Crystal & Symmetry & Case & Method & Remark & Result \\
\hline
rhombohedral Ta$_{2}$RuCoSi$_{2}$ & R$\bar{3}$m, rhombohedral & (11$\bar{2}$0) slab, 7.8 Å film & DFT-HSE06 & - & density of electronic states g(E) within roughly 0.2 eV on either side of the Fermi level 0.559 states/eV per atom \\
monoclinic RuSeTe & P2$_{1}$/c, monoclinic & (001) slab, 12.3 Å film & HISS+SOC & - & theoretical VBM–CBM gap 1.85 eV \\
monoclinic PbSi$_{8}$C & Cm, monoclinic & - & DFT-r2SCAN & - & density of electronic states g(E) within roughly 0.4 eV on either side of the Fermi level 0.171 states/eV per atom \\
tetragonal Hf$_{2}$NiAg$_{3}$ & P4mm, tetragonal & (110) slab, 7.2 Å film & DFT-r2SCAN & doubtful: a missing or small moment may come from starting with too little spin, or none & largest atomic spin magnetic moment 0.001 μ_B \\
trigonal Ga$_{6}$P$_{5}$Sb & P3m1, trigonal & neutral Sb vacancy ($\mathrm{V_{Sb}}$), 48-atom cell, from the pure elements & DFT-PBEsol & doubtful & formation energy E$_{f}$ 1.21 eV \\
orthorhombic ScGeTe$_{4}$ & Cmc2$_{1}$, orthorhombic & two-dimensional crystal, 1 layer & DFT (LDA) & - & work function Φ 5.09 eV \\
Y3Rh2AgIn3 & P31m & neutral In vacancy, 27-atom cell, from the pure elements & DFT-PBEsol & - & formation energy E$_{f}$ 1.16 eV \\
tetragonal Sm$_{2}$Ti$_{2}$O$_{5}$S$_{2}$ & I4/mmm, tetragonal & (101) slab, 7.5 Å film & DFT-PBEsol & - & total magnetic moment per atom 0.91 μB/atom \\
orthorhombic NaLi$_{2}$Ba$_{3}$SbBi$_{2}$ & Amm2, orthorhombic & - & MACE-MPA-0 (machine-learned potential) & - & G$_{H}$ 15.00 GPa; Young's modulus (Voigt–Reuss–Hill average) 37.08 GPa; frequency of the highest optical mode at Γ in the computed cell 237.1 cm^-1; formation energy referenced to the P$\bar{6}$2m phases of Na$_{3}$Ba$_{3}$SbBi$_{2}$ and Li$_{3}$Ba$_{3}$SbBi$_{2}$ -1.663 meV/atom; polycrystalline Poisson's ratio ν (Hill average) 0.236; longitudinal sound velocity v$_{l}$ (polycrystalline) 2.873 km/s \\
monoclinic ordered Ba$_{0.75}$Sr$_{0.25}$ & C2/m, monoclinic & (100) slab, 15.3 Å film & SCAN+rVV10 & - & density of electronic states g(E) within roughly 0.2 eV on either side of the Fermi level 1.598 states/eV per atom \\
monoclinic Ca$_{2}$LaCu$_{4}$Ga$_{2}$ & C2/m, monoclinic & - & DFT-PBEsol & - & density of electronic states g(E) within roughly 0.4 eV on either side of the Fermi level 0.593 states/eV per atom \\
tetragonal HfTiNi$_{2}$Cu$_{2}$In$_{2}$ & P$\bar{4}$m2, tetragonal & substitutional Sn impurity at the In site ($\mathrm{Sn_{In}}$) (site 1 of 2), 1 in 8 & DFT (LDA) & - & density of electronic states g(E) within roughly 0.4 eV on either side of the Fermi level 0.440 states/eV per atom \\